DFT results

According to HSE06, Ir on Si's site in α-quartz SiO2 (space group P3221) (charge +2, spin 1/2, about C2 symmetry, nucleus: O with 2 Si at 1.59 to 1.64 Å, 3.47 Å from the atom with the most spin, mean of 2 alike) has a principal ¹⁷O hyperfine value (smallest in size) of 0.02 MHz, a principal ¹⁷O hyperfine value (middle in size) of 0.16 MHz, a principal ¹⁷O hyperfine value (largest in size) of -2.48 MHz and a core-polarization part of the isotropic ¹⁷O hyperfine coupling of 0.57 MHz.

According to HSE06, a Ti substitutional on Hf complexed with a H interstitial defect in baddeleyite-type HfO$_2$ (charge 0, spin 1/2, about C1 symmetry, nucleus: O with 1 Ti at 2.09 Å and 3 Hf at 2.12 to 2.22 Å, 2.09 Å from the atom with the most spin) has a principal ¹⁷O hyperfine value (smallest in size) of 4.38 MHz, a principal ¹⁷O hyperfine value (middle in size) of 5.51 MHz, a principal ¹⁷O hyperfine value (largest in size) of -5.58 MHz and a core-polarization part of the isotropic ¹⁷O hyperfine coupling of 1.25 MHz.

At the HSE06 level, Hf on In's site next to a vacancy of Zn in InGaZnO4 (space group P2/m) (Ga and Zn ordered in rows, charge 0, spin 1/2, on the In site with 6 O at a mean 2.19 Å, about C1 symmetry, nucleus: O with 1 Ga at 1.89 Å and 1 Zn at 1.99 Å, with the most spin) (remark: this charge is never the stable one) shows a principal ¹⁷O hyperfine value (smallest in size) of 79.9 MHz, a principal ¹⁷O hyperfine value (middle in size) of 81.2 MHz, a principal ¹⁷O hyperfine value (largest in size) of -303 MHz and a core-polarization part of the isotropic ¹⁷O hyperfine coupling of 110 MHz.

According to HSE06, an O substitutional on N complexed with an O interstitial defect in β-Si$_3$N$_4$ (charge 0, spin 1/2, on the N site with 3 Si at a mean 1.73 Å, about Cs symmetry, nucleus: O with 1 Si at 1.64 Å, part of the defect and with the most spin) has a principal ¹⁷O hyperfine value (smallest in size) of 56.6 MHz, a principal ¹⁷O hyperfine value (middle in size) of 58.6 MHz, a principal ¹⁷O hyperfine value (largest in size) of -259 MHz and a core-polarization part of the isotropic ¹⁷O hyperfine coupling of 90.0 MHz.

At the HSE06 level, a C substitutional on Al complexed with an Al-site vacancy in α-Al$_2$O$_3$ (space group R-3c) (charge 0, spin 1, about C1 symmetry, nucleus: O with 4 Al at 1.85 to 2.07 Å, 2.45 Å from the atom with the most spin) (remark: the ground state is unsure) shows a principal ¹⁷O hyperfine value (smallest in size) of 1.39 MHz, a principal ¹⁷O hyperfine value (middle in size) of 1.55 MHz, a principal ¹⁷O hyperfine value (largest in size) of -32.4 MHz and a core-polarization part of the isotropic ¹⁷O hyperfine coupling of 9.38 MHz.

At the HSE06 level, a vacancy of Ti in rutile TiO2 (space group P42/mnm) (charge 0, spin 1, about C1 symmetry, nucleus: O with 3 Ti at 1.93 to 2.05 Å, 2.65 Å from the atom with the most spin) (remark: the state is in doubt) shows a principal ¹⁷O hyperfine value (smallest in size) of -0.43 MHz, a principal ¹⁷O hyperfine value (middle in size) of -0.52 MHz, a principal ¹⁷O hyperfine value (largest in size) of -6.21 MHz and a core-polarization part of the isotropic ¹⁷O hyperfine coupling of 1.37 MHz.

According to HSE06, an Al substitutional on Ga complexed with an O self-interstitial in β-Ga$_2$O$_3$ (charge +1, spin 1/2, on the Ga site with 6 O at a mean 2.00 Å, about C1 symmetry, nucleus: O with 3 Ga at 1.79 to 1.92 Å, 3.55 Å from the atom with the most spin) has a principal ¹⁷O hyperfine value (smallest in size) of 0.12 MHz, a principal ¹⁷O hyperfine value (middle in size) of 0.20 MHz, a principal ¹⁷O hyperfine value (largest in size) of -7.60 MHz and a core-polarization part of the isotropic ¹⁷O hyperfine coupling of 1.89 MHz.

According to HSE06, an Al substitutional on Hf complexed with an O-site vacancy in ordered Hf$_{0.5}$Zr$_{0.5}$O$_2$ (space group Pc) (polar orthorhombic phase, Hf and Zr in alternate (001) planes, charge 0, spin 1/2, on the O site with 2 Hf and 2 Zr at a mean 2.19 Å, about C1 symmetry, nucleus: O with 1 Al at 2.01 Å, 2 Zr at 2.19 to 2.46 Å and 1 Hf at 2.21 Å, 2.21 Å from the atom with the most spin) has a principal ¹⁷O hyperfine value (smallest in size) of -5.91 MHz, a principal ¹⁷O hyperfine value (middle in size) of -6.05 MHz, a principal ¹⁷O hyperfine value (largest in size) of -12.4 MHz and a core-polarization part of the isotropic ¹⁷O hyperfine coupling of 1.31 MHz.